Compound & Symmetry & Case & Method & Remark & Energy of substitution [eV] \\
\hline
Zn4STe3 & P3m1 & Sb substituting for Te (site 2 of 3), 1 in 12 & AM05 & doubtful: it includes the strain energy of another functional's geometry & 1.44 \\
MnB & I41/amd & Ti substituting for Mn, 1 in 16 & r²SCAN & - & -0.36 \\
Na$_{3}$NpO$_{4}$ & Fmmm & point defect N$_{\mathrm{O}}$ (site 2 of 3), 1 in 16 & GGA-PBEsol & - & 3.51 \\
Mg$_{3}$Pd$_{2}$Ag$_{3}$ & P$\bar{6}$2m & point defect Mn$_{\mathrm{Mg}}$, 1 in 9 & r²SCAN & - & 0.51 \\
PdNb$_{2}$Te$_{6}$ & - & point defect Sn$_{\mathrm{Nb}}$ in a sheet, 1 in 6 & r²SCAN+SOC & doubtful: it includes the strain energy of another functional's geometry & 2.48 \\
silver tricyanomethanide (AgC$_{4}$N$_{3}$) & Ima2 & point defect Au$_{\mathrm{Ag}}$, 1 in 6 & vdW-DF-cx & doubtful: it includes the strain energy of another functional's geometry & 0.74 \\
Cu3N & Pm-3m & Sn substituting for Cu, 1 in 24 & HSE & doubtful: it includes the strain energy of another functional's geometry & 2.20 \\
K$_{2}$H$_{2}$MnOF$_{5}$ & P2$_{1}$/m & point defect P$_{\mathrm{O}}$, 1 in 4 & r²SCAN+rVV10 & not the ground state; doubtful: it includes the strain energy of another functional's geometry & 4.98 \\
tetragonal zircon BiVO4 & I41/amd & In substituting for V, 1 in 6 & SCAN+rVV10 & doubtful: it includes the strain energy of another functional's geometry & 7.89 \\
rock salt cadmium sulfide & - & point defect Fe$_{\mathrm{Cd}}$, 1 in 27 & r²SCAN+rVV10 & doubtful: it includes the strain energy of another functional's geometry & 1.11 \\
RhPt$_{2}$CuAl$_{8}$ & P422 & point defect Pd$_{\mathrm{Pt}}$ (next to 8 Al and 2 Cu), 1 in 4 & r²SCAN & - & 0.68 \\
AlB2-type vanadium diboride & - & point defect Hf$_{\mathrm{V}}$, 1 in 8 & GGA-PBEsol & - & 0.01 \\
A15 Nb$_{3}$Pt & - & point defect Ca$_{\mathrm{Pt}}$, 1 in 8 & r²SCAN+SOC & - & 5.12 \\
IrSn$_{2}$ & Fm$\bar{3}$m & point defect Ti$_{\mathrm{Sn}}$, 1 in 16 & HSE & doubtful & -1.25 \\
pyrochlore yttrium iridate & - & point defect Se$_{\mathrm{O}}$ (next to 2 Ir), 1 in 28 & optPBE-vdW & doubtful: it includes the strain energy of another functional's geometry & 4.68 \\
ε-tantalum nitride & P$\bar{6}$2m & point defect Ce$_{\mathrm{Ta}}$ (3-fold site), 1 in 18 & GGA-PBEsol & - & 1.20 \\